RPBE//r2SCAN+rVV10 gives the reaction OH(surface) + 1/2 F2(g) → F(surface) + 1/2 O2(g) + 1/2 H2(g) on hydroxylated m-HfO₂(1̄11) (2.3 terminal and 2.3 bridging OH nm⁻²) after exchange of 3.1 OH nm⁻² for F (lateral cell area of 1.31 nm²) (remark: not checked against measurements) an average reaction energy from zero to this coverage of -0.89 eV.
rev-vdW-DF2//r2SCAN+rVV10 gives the reaction H(g) → H(surface) on H-covered Al(111) at a coverage of 1.2 H atoms/nm², starting from the clean surface (lateral cell area of 0.83 nm²) (remark: r2SCAN+rVV10 missed its lab check) an average reaction energy from zero to this coverage of -2.19 eV.
r2SCAN+rVV10 predicts that the reaction HCl(g) → Cl(surface) + 1/2 H2(g) on initially bare Pd(110), after adsorbing 18.7 Cl per nm² (0.86 nm² cell) (remark: this method missed its lab check; a rebuilt layer, which a real surface needn't reach; its electronic state is in doubt; r2SCAN+rVV10's magnetism here may be an artefact) has an average reaction energy from zero to this coverage of -0.39 eV.
HSE06//r2SCAN+rVV10 predicts that the reaction H(surface) + HF(g) → F(surface) + H2(g) on 4H-SiC(0001), with one H on each top Si atom, after replacing 9.2 H per nm² by F (lateral cell area of 0.98 nm²) (remark: r2SCAN+rVV10 missed its lab check on metals; a rebuilt layer, which a real surface needn't reach; on the hexagonally stacked one of this polytype's two terraces) has an average reaction energy from zero to this coverage of -1.13 eV and an average reaction energy from 6.1 per nm² to this coverage of -1.12 eV.
rev-vdW-DF2//r2SCAN+rVV10 gives the reaction S(surface) + O2(g) → 2 O(surface) + 1/2 S2(g) on monolayer MoS2, after replacing 2.9 S per nm² by 2 O each (1.40 nm² cell) (remark: not checked against measurements; a rebuilt layer, which a real surface needn't reach; this coverage is unstable against its neighbours, or a lower structure was missed) an average reaction energy from zero to this coverage of -1.10 eV.
rev-vdW-DF2//r2SCAN+rVV10 gives the reaction NH3(g) → N(surface) + 3/2 H2(g) on N-covered Mo(100) at a coverage of 15.2 N atoms/nm², starting from the clean surface (lateral cell area of 0.79 nm²) (remark: r2SCAN+rVV10 missed its lab check; a rebuilt layer, which a real surface needn't reach; r2SCAN+rVV10's magnetism here may be an artefact) an average reaction energy from zero to this coverage of -0.66 eV.
r2SCAN+rVV10 gives the reaction HCl(g) → HCl(surface, split or whole) on hydroxylated α-quartz SiO₂(0001) with 9.7 geminal silanols per nm², after adsorption of 0.7 HCl per nm² (lateral cell area of 1.44 nm²) (remark: not checked against measurements) an average reaction energy from zero to this coverage of -0.31 eV.
r2SCAN+rVV10 predicts that the reaction NH3(g) → N(surface) + 3/2 H2(g) on N-covered Cu(110) at a coverage of 16.7 N atoms/nm², starting from the clean surface (lateral cell area of 0.72 nm²) (remark: this method missed its lab check; a rebuilt layer, which a real surface needn't reach; the slab may be too thin) has an average reaction energy from zero to this coverage of 1.74 eV.
rev-vdW-DF2//r2SCAN+rVV10 predicts that the reaction S(g) → S(surface) on S-covered Ni(111) at a coverage of 14.4 S atoms/nm², starting from the clean surface (lateral cell area of 0.62 nm²) (remark: r2SCAN+rVV10 missed its lab check; a rebuilt layer, which a real surface needn't reach; its electronic state is in doubt) has an average reaction energy from zero to this coverage of -4.47 eV.
rev-vdW-DF2//r2SCAN+rVV10 predicts that the reaction HCl(g) → Cl(surface) + 1/2 H2(g) on (101̄0)-oriented β-phase Si₃N₄, starting from a bare surface, with 13.6 adsorbed Cl per square nanometer (lateral cell area of 1.32 nm²) (remark: not checked against measurements; a rebuilt layer, which a real surface needn't reach) has an average reaction energy from zero to this coverage of -0.04 eV.
rev-vdW-DF2//r2SCAN+rVV10 predicts that the reaction 1/2 H2(g) → H(surface) on initially clean Si(111)-(2×2) adatom–rest-atom surface after adsorption of 10.4 H atoms per nm² (lateral cell area of 1.53 nm²) (remark: r2SCAN+rVV10 missed its lab check on metals; a rebuilt layer, which a real surface needn't reach) has an average reaction energy from zero to this coverage of -0.70 eV and an average reaction energy from 7.8 per nm² to this coverage of -0.34 eV.
rev-vdW-DF2//r2SCAN+rVV10 gives the reaction H(g) → H(surface) on H-covered Ru(0001) at a coverage of 7.9 H atoms/nm², starting from the clean surface (lateral cell area of 0.76 nm²) (remark: r2SCAN+rVV10 missed its lab check) an average reaction energy from zero to this coverage of -3.01 eV.
RPBE//r2SCAN+rVV10 gives the reaction I(g) → I(surface) on I-covered Pt(111) at a coverage of 5.0 I atoms/nm², starting from the clean surface (lateral cell area of 0.80 nm²) (remark: r2SCAN+rVV10 missed its lab check; r2SCAN+rVV10's magnetism here may be an artefact) an average reaction energy from zero to this coverage of -1.93 eV.
RPBE//r2SCAN+rVV10 gives the reaction HF(g) → HF(surface, split or whole) on fluorinated monoclinic ZrO₂(001) with a bridging F density of 7.5 nm⁻², after HF adsorption at 7.5 nm⁻² (lateral cell area of 1.07 nm²) (remark: not checked against measurements; a rebuilt layer, which a real surface needn't reach) an average reaction energy from zero to this coverage of -0.71 eV and an average reaction energy from 5.6 per nm² to this coverage of -0.63 eV.
HSE06//r2SCAN+rVV10 predicts that the reaction O(surface) + 2 HCl(g) → 2 Cl(surface) + H2O(g) on previously bare (111) facet of bixbyite-phase In₂O₃ on which O atoms at an areal density of 6.8 nm⁻² have each been replaced with 2 Cl (lateral cell area of 1.78 nm²) (remark: not checked against measurements; a rebuilt layer, which a real surface needn't reach) has an average reaction energy from zero to this coverage of -1.47 eV and an average reaction energy from 5.1 per nm² to this coverage of -0.91 eV.
r2SCAN+rVV10 predicts that the reaction O(surface) + 2 HF(g) → 2 F(surface) + H2O(g) on fluorinated rutile SnO2(110), with 4.7 terminal F and 4.7 bridging F per nm², after replacing 3.1 O per nm² by 2 F each (1.29 nm² cell) (remark: not checked against measurements; a rebuilt layer, which a real surface needn't reach; sensitive to the slab's thickness) has an average reaction energy from zero to this coverage of -0.39 eV and an average reaction energy from 2.3 per nm² to this coverage of -0.89 eV.
rev-vdW-DF2//r2SCAN+rVV10 predicts that the reaction HI(g) → I(surface) + 1/2 H2(g) on RuAl(110) surface carrying 12.0 adsorbed iodine atoms per nm², with no adsorbates beforehand (lateral cell area of 1.00 nm²) (remark: r2SCAN+rVV10 missed its lab check; a rebuilt layer, which a real surface needn't reach; r2SCAN+rVV10's magnetism here may be an artefact) has an average reaction energy from zero to this coverage of -1.18 eV.
RPBE//r2SCAN+rVV10 predicts that the reaction O(surface) + F2(g) → 2 F(surface) + 1/2 O2(g) on rearranged, fluorinated (101̄0) surface of wurtzite ZnO with fluorine on it, after exchange of 1.5 oxygen atoms per square nanometer for 2 F each (lateral cell area of 1.34 nm²) (remark: not checked against measurements; a rebuilt layer, which a real surface needn't reach) has an average reaction energy from zero to this coverage of -4.03 eV.
RPBE//r2SCAN+rVV10 gives the reaction N(g) → N(surface) on NiAl(110) surface carrying 4.3 adsorbed nitrogen atoms per nm², with no adsorbates beforehand (lateral cell area of 0.92 nm²) (remark: r2SCAN+rVV10 missed its lab check; a rebuilt layer, which a real surface needn't reach) an average reaction energy from zero to this coverage of -4.79 eV.
rev-vdW-DF2//r2SCAN+rVV10 predicts that the reaction O(surface) + Cl2(g) → 2 Cl(surface) + 1/2 O2(g) on initially clean rutile TiO₂(110) with 2.6 O atoms per nm² each replaced by 2 Cl atoms (lateral cell area of 1.15 nm²) (remark: not checked against measurements; a rebuilt layer, which a real surface needn't reach; sensitive to the slab's thickness) has an average reaction energy from zero to this coverage of -0.25 eV.
rev-vdW-DF2//r2SCAN+rVV10 predicts that the reaction NH2(surface) + 1/2 F2(g) → F(surface) + 1/2 N2(g) + H2(g) on GaN(0001) with 75% of the surface Ga atoms terminated by NH₂ and 25% by NH₃, after replacement of 2.9 NH₂/nm² with F (lateral cell area of 1.05 nm²) (remark: not checked against measurements; the polar slab has an unscreened field) has an average reaction energy from zero to this coverage of -2.97 eV.
rev-vdW-DF2//r2SCAN+rVV10 gives the reaction N(surface) + H2O(g) + 1/2 H2(g) → O(surface) + NH3(g) on initially bare cubic TaN(100), after replacing 1.3 N per nm² by O (lateral cell area of 0.77 nm²) (remark: not checked against measurements; a rebuilt layer, which a real surface needn't reach; r2SCAN+rVV10's magnetism here may be an artefact; the starting surface has a lower form) an average reaction energy from zero to this coverage of -0.86 eV.
r2SCAN+rVV10 predicts that the reaction H2S(g) → S(surface) + H2(g) on S-covered Ir(111) at a coverage of 11.8 S atoms/nm², starting from the clean surface (lateral cell area of 0.76 nm²) (remark: this method missed its lab check; a rebuilt layer, which a real surface needn't reach) has an average reaction energy from zero to this coverage of -1.10 eV.
HSE06//r2SCAN+rVV10 predicts that the reaction HBr(g) → HBr(surface, split or whole) on rearranged bare (010)-oriented beta-Ga₂O₃ surface that has adsorbed 7.3 × 10¹⁴ HBr molecules/cm² (lateral cell area of 1.37 nm²) (remark: not checked against measurements; a rebuilt layer, which a real surface needn't reach) has an average reaction energy from zero to this coverage of -1.71 eV and an average reaction energy from 5.1 per nm² to this coverage of -1.12 eV.